Crystal; Case; Method; Remark; Thermochemical threshold energy at 0 K [eV]
gas-phase dissociative electron attachment e⁻ + SnCl2(NHMe2) → SnCl(NHMe2)⁻ (as loosely held pieces) + Cl; -; ωB97M-V//ωB97X-D3(BJ); not checked against measurements; 3.47
gas-phase EI fragmentation pathway BiBr2 + e⁻ → BiBr + Br⁺ + 2e⁻; -; B2GP-PLYP-D3(BJ)//ωB97X-D3(BJ); not checked against measurements; 13.94
electron-induced dipolar dissociation of gaseous AlH2(OSiH3) into H⁻ and AlH(OSiH3)⁺; -; PBE0-D3(BJ)//ωB97X-D3(BJ); not checked against measurements; 9.89
gas-phase dissociative ionization e⁻ + c-C6H12 → C6H11⁺ (SMILES [CH]1CCCCC1) + H + 2 e⁻; parent molecule: cyclohexane; PBE0-D3(BJ)//ωB97X-D3(BJ); -; 11.01
gas-phase dissociative electron attachment e⁻ + Nb(NtBu)Cl2 → Nb(NtBu)Cl⁻ + Cl; -; r²SCAN-D4//ωB97X-D3(BJ); "not checked against measurements; a ground state's spin is unsure"; 3.56
the gas-phase dissociative ionization e⁻ + GeH3(OiPr) → GeH2(OiPr)⁺ + H + 2 e⁻; -; PBE0-D3(BJ)//ωB97X-D3(BJ); not checked against measurements; 10.45
gas-phase ion-pair formation e⁻ + NiCp2 → NiCp⁺ + Cp⁻ + e⁻; -; ωB97M-V//ωB97X-D3(BJ); not checked against measurements; 8.52
the gas-phase dissociative electron attachment e⁻ + Se(SiMe3)F → Se(SiMe3) + F⁻; -; PBE0-D3(BJ)//ωB97X-D3(BJ); not checked against measurements; 0.02
gas-phase electron-impact dissociative ionization e + RhCl(NH2) → Rh(NH2)⁺ + Cl + 2e; -; r²SCAN-D4//ωB97X-D3(BJ); "not checked against measurements; a ground state's spin is unsure"; 11.01
gas-phase dissociative electron attachment e⁻ + Se(NH2)(OiPr) → Se(OiPr)⁻ + NH2; -; B2GP-PLYP-D3(BJ)//ωB97X-D3(BJ); not checked against measurements; 0.72
the gas-phase dissociative electron attachment e⁻ + Mn(OAc) → Mn + OAc⁻; -; ωB97M-V//ωB97X-D3(BJ); not checked against measurements; 0.33
electron-induced dipolar dissociation of gaseous MoFCl3 into F⁻ and MoCl3⁺; -; PBE0-D3(BJ)//ωB97X-D3(BJ); not checked against measurements; 10.31
gas-phase EI fragmentation pathway TaCl3Br2 + e⁻ → TaCl2Br2 + Cl⁺ + 2e⁻; -; B2GP-PLYP-D3(BJ)//ωB97X-D3(BJ); not checked against measurements; 16.59
the gas-phase dissociative ionization e⁻ + WO2Cl → WOCl + O⁺ + 2 e⁻; -; PBE0-D3(BJ)//ωB97X-D3(BJ); not checked against measurements; 20.76
electron-induced dipolar dissociation of gaseous HSO2 into O⁻ and S(O)H⁺; -; PBE0-D3(BJ)//ωB97X-D3(BJ); not checked against measurements; 12.66
the gas-phase ion-pair formation e⁻ + GeH3(tBu) → GeH3⁻ + tBu⁺ + e⁻; -; CCSD(T)//ωB97X-D3(BJ); not checked against measurements; 8.23